Calculated properties

## cubic Sc2O3, Mg_Sc–N_O pair, q = +1, point group C1
r2SCAN results
bond length N-O (at the defect): 1.406 Å
mean distance from Mg to 4 O neighbours (for the defect's Mg): 2.048 Å
net spin moment: 1 μB